r2SCAN meta-GGA gives CuIn4 (No. 68) a DOS within ~0.2 eV of E_F of 0.337 states/eV per atom.

DFT (PBEsol) predicts that Cr2TiS4 (No. 12) has a DOS within ~0.2 eV of E_F of 0.517 states/eV per atom, a spin polarization near the Fermi level of 27.23 % and a maximum atom-resolved spin moment of 2.410 Bohr magnetons.

DFT (PBEsol) predicts that the IrSn2(110) surface (No. 225) (11.2 Å film) (remark: doubtful) has a DOS within ~0.2 eV of E_F of 0.523 states/eV per atom.

r2SCAN+SOC gives the TaWN2(11-20) surface (No. 187) (5.8 Å film) a DOS within ~0.2 eV of E_F of 0.537 states/eV per atom.

DFT-LDA gives TiB (No. 62) a DOS within ~0.2 eV of E_F of 0.500 states/eV per atom.

r2SCAN meta-GGA predicts that the WMoN2(10-10) surface (No. 164) (9.8 Å film) has a DOS within ~0.2 eV of E_F of 0.365 states/eV per atom.

DFT (PBEsol) gives the ZrTa2C3(10-10) surface (No. 164) (5.5 Å film) a DOS within ~0.2 eV of E_F of 0.542 states/eV per atom.

DFT (PBE) gives the D022-TiGa3(100) surface (7.5 Å film) a DOS within ~0.2 eV of E_F of 0.714 states/eV per atom.

DFT-LDA predicts that the Hf2TiCN2(010) surface (No. 44) (6.8 Å film) has a DOS within ~0.2 eV of E_F of 0.276 states/eV per atom.

DFT (PBEsol) predicts that Cu3Sn (No. 194) has a DOS within ~0.2 eV of E_F of 0.267 states/eV per atom.

DFT (PBEsol) predicts that HfZr2N3 (No. 164) has a DOS within ~0.2 eV of E_F of 0.304 states/eV per atom.

DFT (PBEsol) gives the RuNi(110) surface (No. 123) (10.9 Å film) a DOS within ~0.2 eV of E_F of 1.502 states/eV per atom.

DFT (PBEsol) gives the GeSiC(010) surface (No. 44) (6.9 Å film) a DOS within ~0.2 eV of E_F of 0.165 states/eV per atom.

DFT (PBE) gives a (100) slab of MoSi2 (about 8 Å thick, with Nb for the outermost Mo) a DOS within ~0.2 eV of E_F of 0.625 states/eV per atom and a maximum atom-resolved spin moment of 0.001 Bohr magnetons.

PW91 predicts that a (11-20) film of TaC (about 8 Å thick, with W for the outermost Ta) has a DOS within ~0.2 eV of E_F of 0.595 states/eV per atom.

DFT (PBEsol) predicts that the IrPdGe2(010) surface (No. 26) (18.6 Å film) has a DOS within ~0.2 eV of E_F of 0.216 states/eV per atom.

r2SCAN meta-GGA predicts that the MoSi2-type Au2Al(001) surface (17.4 Å film) has a DOS within ~0.2 eV of E_F of 0.258 states/eV per atom.

DFT (PBEsol) predicts that a (10-10) slab of Nb2C (about 8 Å thick, with Ta for the outermost Nb) has a DOS within ~0.2 eV of E_F of 0.940 states/eV per atom.

DFT (PBE) gives the NbWSi4(100) surface (No. 12) (8.0 Å film) a DOS within ~0.2 eV of E_F of 0.582 states/eV per atom.

DFT (PBEsol) predicts that ZrWC2 (P-6m2) has a DOS within ~0.2 eV of E_F of 0.643 states/eV per atom and a mean Fermi velocity ⟨v_F⟩ of 3.107 10⁵ m/s.

DFT (PBEsol) predicts that NiCuSi (F-43m) has a DOS within ~0.2 eV of E_F of 0.482 states/eV per atom, a mean Fermi velocity ⟨v_F⟩ of 8.185 10⁵ m/s, an isotropic shear modulus μ (Hill approximation) of 19.63 GPa, a polycrystalline Young's modulus (Hill) of 56.58 GPa, an elastic stiffness c11 of 185.2 GPa and an elastic stiffness c12 of 147.4 GPa.

DFT-LDA gives a 2D sheet of Sn2SSe2Te (No. 6) (2 layers) a DOS within ~0.2 eV of E_F of 0.137 states/eV per atom.

r2SCAN+rVV10 predicts that a (100) slab of CoAl6 (about 9 Å thick ({310} on the underlying cubic axes)) has a DOS within ~0.2 eV of E_F of 0.401 states/eV per atom.

DFT (PBEsol) gives the (0001) surface of Pt2Al3 (P-3m1) (10.5 Å film) a DOS within ~0.2 eV of E_F of 0.187 states/eV per atom.

r2SCAN+rVV10 gives a sheet of TaSnS2Se2 (Pm) (1 layer) a DOS within ~0.2 eV of E_F of 0.382 states/eV per atom.

DFT (PBEsol) gives the TaAl(11-20) surface (No. 166) (8.8 Å film) a DOS within ~0.2 eV of E_F of 0.756 states/eV per atom.

DFT (PBE) gives the HfTiC2(010) surface (No. 59) (6.8 Å film) a DOS within ~0.2 eV of E_F of 0.177 states/eV per atom.

DFT (PBE) gives Na (No. 223) a DOS within ~0.2 eV of E_F of 0.466 states/eV per atom.

DFT (PBE) gives MoPt (No. 51) a DOS within ~0.2 eV of E_F of 0.746 states/eV per atom and a mean Fermi velocity ⟨v_F⟩ of 3.647 10⁵ m/s.

DFT (PBEsol) gives Cu2Sb-type MnAlGe (No. 129) a DOS within ~0.2 eV of E_F of 0.538 states/eV per atom, a spin polarization near the Fermi level of -52.10 % and a maximum atom-resolved spin moment of 1.726 Bohr magnetons. Measurements on it find an ordered moment of 1.7 μB (Cu2Sb type, for Mn, M(I) site).

DFT (PBEsol) predicts that the TaSiC2(10-10) surface (No. 186) (8.3 Å film) (remark: doubtful) has a DOS within ~0.2 eV of E_F of 0.190 states/eV per atom.

WC predicts that a (111) slab of NiAs2 (about 10 Å thick, with Bi for the outermost As) has a DOS within ~0.2 eV of E_F of 0.640 states/eV per atom.